First-principles data

yttrium niobium boride YNbB₄ in #191
functional: GGA-PBEsol
phonon-limited electrical resistivity at 300 K in the lowest-resistivity direction: 6.37 uOhm cm
resistivity anisotropy ρ_max/ρ_min: 2.14
Ziman resistivity ρ_e-ph at T = 77 K: 0.41 uOhm cm
phonon-limited TCR at 300 K: 0.519 % per K
Drude transport lifetime τ_tr at T = 300 K: 32.1 fs
unscreened plasma energy ħω_p calculated with the PBEsol functional: 4.43 eV

strontium nickel germanide SrNi₂Ge in #194
functional: r²SCAN
phonon-limited electrical resistivity at 300 K in the lowest-resistivity direction: 7.85 uOhm cm
resistivity anisotropy ρ_max/ρ_min: 15.83
Ziman resistivity ρ_e-ph at T = 77 K (r²SCAN): 1.96 uOhm cm
temperature coefficient of the phonon-limited resistivity at 300 K in r2SCAN: 0.356 % per K
r2SCAN Drude scattering time τ at 300 K: 14.8 fs
ħω_p (r²SCAN): 5.39 eV

La2MgSi2Te2 in R-3m
functional: r²SCAN
phonon-limited electrical resistivity at 300 K in the lowest-resistivity direction: 30.48 uOhm cm
resistivity anisotropy ρ_max/ρ_min: 19.14
Ziman resistivity ρ_e-ph at T = 77 K (r²SCAN): 5.36 uOhm cm
temperature coefficient of the phonon-limited resistivity at 300 K in r2SCAN: 0.389 % per K
r2SCAN Drude scattering time τ at 300 K: 9.6 fs
ħω_p (r²SCAN): 3.38 eV

Ti-Ga compound TiGa₂ in #65
functional: r²SCAN
phonon-limited electrical resistivity at 300 K in the lowest-resistivity direction: 17.38 uOhm cm
resistivity anisotropy ρ_max/ρ_min: 1.70
Ziman resistivity ρ_e-ph at T = 77 K (r²SCAN): 2.57 uOhm cm
temperature coefficient of the phonon-limited resistivity at 300 K in r2SCAN: 0.378 % per K
r2SCAN Drude scattering time τ at 300 K: 16.1 fs
ħω_p (r²SCAN): 3.82 eV

TiGePo in #129
functional: r²SCAN
phonon-limited electrical resistivity at 300 K in the lowest-resistivity direction: 13.65 uOhm cm
resistivity anisotropy ρ_max/ρ_min: 27.31
Ziman resistivity ρ_e-ph at T = 77 K (r²SCAN): 2.49 uOhm cm
temperature coefficient of the phonon-limited resistivity at 300 K in r2SCAN: 0.38 % per K
r2SCAN Drude scattering time τ at 300 K: 24.7 fs
ħω_p (r²SCAN): 3.14 eV

thorium aluminum silicide Th₃Al₃Si in #44
functional: GGA-PBEsol
phonon-limited electrical resistivity at 300 K in the lowest-resistivity direction: 29.69 uOhm cm
resistivity anisotropy ρ_max/ρ_min: 3.45
Ziman resistivity ρ_e-ph at T = 77 K: 8.17 uOhm cm
phonon-limited TCR at 300 K: 0.36 % per K
Drude transport lifetime τ_tr at T = 300 K: 13.2 fs
unscreened plasma energy ħω_p calculated with the PBEsol functional: 2.89 eV

strontium silver germanide SrAg₂Ge₂ in #139
functional: GGA-PBEsol
phonon-limited electrical resistivity at 300 K in the lowest-resistivity direction: 8.16 uOhm cm
resistivity anisotropy ρ_max/ρ_min: 1.89
Ziman resistivity ρ_e-ph at T = 77 K: 2.19 uOhm cm
phonon-limited TCR at 300 K: 0.35 % per K
Drude transport lifetime τ_tr at T = 300 K: 13.7 fs
unscreened plasma energy ħω_p calculated with the PBEsol functional: 5.48 eV

rock-salt LuS in Fm-3m
functional: GGA-PBEsol
phonon-limited electrical resistivity at 300 K in the lowest-resistivity direction: 19.58 uOhm cm
resistivity anisotropy ρ_max/ρ_min: 1.00
Ziman resistivity ρ_e-ph at T = 77 K: 3.91 uOhm cm
phonon-limited TCR at 300 K: 0.35 % per K
Drude transport lifetime τ_tr at T = 300 K: 4.5 fs
unscreened plasma energy ħω_p calculated with the PBEsol functional: 7.43 eV